First-principles data

The reaction O-H* + Ni(dmap)2 → O-Ni(dmap)* + Hdmap (Ni(dmap)2 = bis(1-dimethylamino-2-propoxo)nickel) on methylated amorphous SiO2 with 2.8 Si-CH3/nm² and 1.4 OH/nm² (model of SiOCH) (1.45 nm² surface unit cell, gas-phase pressure of 10 Pa) was studied in transition-state theory on r2SCAN+rVV10 (remark: this method missed its lab check on sticking probabilities; a lower path may exist; a spin crossing wasn't calculated; one patch of a glass that a learned potential made; the slab may have a lower form), where its log10(r_net / s⁻¹) per site at 150 °C, competing reactions neglected equals 3.0, its log10(r_net / s⁻¹) per site at 250 °C, competing reactions neglected equals 3.6, its log10(r_net / s⁻¹) per site at 350 °C, competing reactions neglected equals 3.8 and its log10(r_net / s⁻¹) per site at 450 °C, competing reactions neglected equals 3.9.

The reaction Hf(MeCp)2Me(OMe) → C14H19HfO* + H* (by C-H scission; Hf(MeCp)2Me(OMe) = methoxo(methyl)bis(methylcyclopentadienyl)hafnium) at a full inhibitor layer of butanethiol (bound by BuSH → C4H9S* + ½ H2; 6.1 per nm²) on clean W(110) surface (1.48 nm² surface unit cell, gas-phase pressure of 10 Pa) was studied in transition-state theory on rev-vdW-DF2//r2SCAN+rVV10 (remark: not checked against measurements; from a constrained structure, not a true saddle; with estimated vibrations), where its Arrhenius activation energy Ea with the adsorbed state as initial state, T = 250 °C equals 7.58 eV, its log10 of the forward rate constant from the adsorbed state (s⁻¹) at 250 °C equals -62.4 and its log10 of the reactive sticking coefficient at 250 °C equals -77.5.

Trichloro(cyclopentadienyl)hafnium adsorbed on a full inhibitor layer of butanethiol (bound by BuSH + OH* → C4H9S* + H2O; 3.3 per nm²), less one molecule per cell, on amorphous HfO2 with 6.7 OH per nm² (1.19 nm² cell, gas at 10 Pa) was studied in transition-state theory on ωB97M-V//r2SCAN+rVV10 (remark: not checked against measurements; one patch of a glass that a learned potential made; with estimated vibrations), where its common logarithm of the fraction of sites occupied by the intact molecule at equilibrium at 250 °C, disregarding reactions equals 0.0.

Within transition-state theory on optB88-vdW//r2SCAN+rVV10, the reaction WF5* + H2 → WHF4* + HF on TiN(111) with a complete layer of O on the next layer's N sites and H on every third O, carrying the product of O-H* + WF6 → O-WF5* + HF (0.93 nm² surface unit cell, gas-phase pressure of 10 Pa) (remark: not checked against measurements) is found to have a log10(r_net / s⁻¹) per site at 150 °C, competing reactions neglected of -20.5, a log10(r_net / s⁻¹) per site at 250 °C, competing reactions neglected of -16.1, a log10(r_net / s⁻¹) per site at 350 °C, competing reactions neglected of -13.1 and a log10(r_net / s⁻¹) per site at 450 °C, competing reactions neglected of -11.0.

The reaction C5H14NSi* → CH2* + C4H12NSi* at a full inhibitor layer of (dimethylamino)trimethylsilane (bound by SiMe3(NMe2) → SiC5H14N* + ½ H2; 1.9 per nm²) on bare Cu(110) (1.08 nm² cell) was studied in transition-state theory on r2SCAN+rVV10 (remark: this method missed its lab check on layers' densities and losses; the saddle may be that of another motion; with estimated vibrations), where its activation energy of the forward reaction from the local Arrhenius slope at 250 °C equals 1.38 eV, its forward Arrhenius parameter lg(A/s⁻¹) at 250 °C equals 13.6, its log10 k_fwd (k_fwd in s⁻¹) at 250 °C equals 0.2 and its log10 of the site-normalized forward reaction rate in s⁻¹ at 250 °C, treating the reaction as irreversible equals 0.2.

Within transition-state theory on rev-vdW-DF2//r2SCAN+rVV10, the reaction Ru(tmm)(CO)3 → C7H5O3Ru* + H* (by C-H scission; Ru(tmm)(CO)3 = tricarbonyl(trimethylenemethane)ruthenium) at a full inhibitor layer of hexafluoroacetylacetone (enol) (bound by Hhfac → C5HO2F6* + ½ H2; 2.5 per nm²) on clean Ru(0001) surface (1.57 nm² surface unit cell, gas-phase pressure of 10 Pa) (remark: not checked against measurements; assumes that the H is carried off; the inhibitors move aside, over an unknown barrier; with estimated vibrations) is found to have a log10(r_net / s⁻¹) per site at 150 °C, competing reactions neglected of -14.8, a log10(r_net / s⁻¹) per site at 250 °C, competing reactions neglected of -12.2 and a log10(r_net / s⁻¹) per site at 350 °C, competing reactions neglected of -10.4.